First-principles data

According to LDA, a (001)-oriented surface of clinocervantite (antimony(III,V) oxide) (9.1-Å-thick slab) has a work function of 5.70 eV. According to r2SCAN, a neutral Ta vacancy (next to 1 Pd and 13 Ta) in Ta2Pd in P4/nmm (24-atom cell) has a density of states within about 0.4 eV of the Fermi energy of 0.750 states/eV per atom. At the r2SCAN level, Y substituting for Hf (14-fold site) in Hf4Al3 in P6/mmm (under +3% of biaxial strain in the (0001) plane, 25% Y) shows a density of states within about 0.4 eV of the Fermi energy of 0.586 states/eV per atom. At the PBEsol level, the (010) surface of LiMnF4 in P21/c (7.0 Å film) shows a magnetic moment per atom of 0.67 Bohr magnetons per atom. According to r2SCAN, tetragonal barium titanium nickel phosphide (BaTiNiP$_{2}$) in #119 has an a-axis lattice constant of 3.935 angstrom and a lattice constant c of 13.05 angstrom. According to PBEsol+D3(BJ), monoclinic AlCuSTe(010) surface in #9 (7.9-Å-thick slab) (remark: doubtful: it includes the strain energy of another functional's geometry) has a surface formation energy of 0.85 J m⁻². According to HSE06+D3(BJ), hexagonal zirconium tungsten molybdenum sulfide (ZrWMo$_{2}$S$_{8}$) in #187 (remark: doubtful: the cell's symmetry or starting geometry may have kept it from a lower structure) has a density of states within about 0.4 eV of the Fermi energy of 0.110 states/eV per atom. At the r2SCAN level, a neutral C vacancy (Vac$_{\mathrm{C}}$) (site 2 of 4) in trigonal tantalum niobium vanadium carbide (Ta$_{6}$NbVC$_{4}$) in #156 (pure-element reservoirs, 48-atom supercell) shows a formation energy of 3.14 eV. According to BEEF-vdW, hexagonal zirconium nickel silicide (ZrNi$_{2}$Si) in #194 has a density of states within about 0.2 eV of the Fermi energy of 0.726 states/eV per atom. At the r2SCAN level, tetragonal intermetallic Ti$_{2}$TaNbAl$_{12}$ in #123 shows an a-axis lattice constant of 3.826 angstrom and a lattice constant c of 17.14 angstrom. According to BEEF-vdW, Ga substituting for Sn (site 1 of 2) in Ca2Sn3O8 in C2/m (1 in 6) (remark: doubtful: it includes the strain energy of another functional's geometry) has a substitutional energy of 1.59 eV. At the DD-r2SCANH level, trigonal barium hafnium manganese oxide (Ba$_{3}$Hf$_{2}$MnO$_{9}$) in #164 shows a calculated band gap of 3.89 eV.